First-principles data

Calculations on the gas-phase reaction GeMe3(NHEt) → GeMe3(NH2) + C2H4 with ωB97M(2)//PBE0-D3(BJ) (remark: not checked against measurements) yield a Δ‡H at 298 K (one step) of 269.9 kJ mol⁻¹.

With PBE0-D3(BJ)//ωB97X-D3(BJ), we obtain for the gas-phase ligand exchange SiH2I2 + SiH2Cl2 → SiHClI2 + SiH3Cl (remark: not checked against measurements) an activation enthalpy ΔH‡ at 298 K for the singlet pathway from isolated reactants of 152.0 kJ mol⁻¹.